Simulation summary

According to r²SCAN, Cr on Ru's site at the I1 stacking fault on (0001) in ruthenium (Ru) (space group P6_3/mmc, #194) (remark: this method missed its lab check) has a Δγ per 1% of sites (dilute random solution estimate) of -4.5 mJ/m².
At the r2SCAN (VASP) level, Te on Al's site at the intrinsic stacking fault on (111) in aluminum (Al) (space group Fm-3m, #225) (remark: this method missed its lab check) shows a Δγ per 1% of sites (dilute random solution estimate) of -10.2 mJ/m².
At the r²SCAN level, Mo on Ag's site at the coherent twin boundary on (111) in silver (Ag) (space group Fm-3m, #225) (remark: this method missed its lab check) shows a Δγ per 1% of sites (dilute random solution estimate) of 0.6 mJ/m².
According to r²SCAN, Y on Cu's site at the coherent twin boundary on (111) in Cu (space group Fm-3m) (remark: this method missed its lab check) has a Δγ per 1% of sites (dilute random solution estimate) of -1.4 mJ/m².
According to r²SCAN, Sc on Ir's site at the intrinsic stacking fault on (111) in iridium (Ir) (space group Fm-3m, #225) (remark: this method missed its lab check) has a Δγ per 1% of sites (dilute random solution estimate) of -28.9 mJ/m².
At the r2SCAN (VASP) level, Si on Ge's site at the I3 (T2) stacking fault on (0001) in germanium (Ge) (space group P6_3/mmc, #194) (q = 0) (remark: not checked against measurements; no larger than its uncertainty) shows a Δγ per 1% of sites (dilute random solution estimate) of 0.3 mJ/m².
At the r²SCAN level, Li on Rh's site at the coherent twin boundary on (111) in rhodium (Rh) (space group Fm-3m, #225) (remark: this method missed its lab check) shows a Δγ per 1% of sites (dilute random solution estimate) of -7.2 mJ/m².
At the r²SCAN level, Ti on Au's site at the coherent twin boundary on (111) in gold (Au) (space group Fm-3m, #225) (remark: this method missed its lab check) shows a Δγ per 1% of sites (dilute random solution estimate) of 1.9 mJ/m².